| compound | symmetry | case | functional | remark | result |
|---|---|---|---|---|---|
| α-quartz silicon dioxide | P3₂21 | Hf_Si–Hᵢ complex, charge 0, spin 1/2, about C1 symmetry, nucleus: H with 6 O at 2.30 to 2.53 Å and 1 Hf at 2.34 Å, part of the defect and with the most spin | PBEsol on HSE06 geometries | this charge is never the stable one | isotropic component of the ¹H hyperfine tensor 1276 MHz; electron–nuclear dipolar coupling A_dip of ¹H (A∥ = A_iso + 2A_dip) 4.91 MHz; spin density integrated over the atom's Voronoi cell 0.763 electrons |
| wurtzite aluminum nitride | P6₃mc | V_N–Hᵢ complex, charge -1, spin 1/2, about C1 symmetry, nucleus: H with 2 Al at 1.64 to 1.65 Å, part of the defect, 3.28 Å from the atom with the most spin | DFT-HSE06 | - | isotropic component of the ¹H hyperfine tensor -3.31 MHz; electron–nuclear dipolar coupling A_dip of ¹H (A∥ = A_iso + 2A_dip) -2.94 MHz; spin density integrated over the atom's Voronoi cell 0.036 electrons; s contribution to the site's PAW-sphere spin magnetisation -0.001 electrons |
| beta-Si3N4 | P63/m | vacancy of N next to interstitial H, charge +1, spin 1/2, on the N site with 3 Si at a mean 1.73 Å, about Cs symmetry, nucleus: H with 1 Si at 1.54 Å, part of the defect, 2.18 Å from the atom with the most spin | r2SCAN on HSE06 geometries | this charge is never the stable one | isotropic component of the ¹H hyperfine tensor 65.7 MHz; electron–nuclear dipolar coupling A_dip of ¹H (A∥ = A_iso + 2A_dip) 23.6 MHz; spin density integrated over the atom's Voronoi cell 0.205 electrons |
| 3C-silicon carbide | F4̄3m | V_Si–Hᵢ complex, 3C polytype, charge -1, spin 1, about C3v symmetry, nucleus: H with 1 C at 1.10 Å, part of the defect, 2.5 Å from the atom with the most spin | DFT-HSE06 | - | isotropic component of the ¹H hyperfine tensor 0.33 MHz; electron–nuclear dipolar coupling A_dip of ¹H (A∥ = A_iso + 2A_dip) 0.47 MHz; spin density integrated over the atom's Voronoi cell 0.035 electrons; p-projected spin magnetization within the atom's PAW sphere -0.001 electrons |